Simulation summary

ordered Mg₀.₇₅Hg₀.₂₅Te (P4̄3m) by GGA-PBEsol (remark: without LO-TO splitting) → highest Γ-point phonon frequency 263 1/cm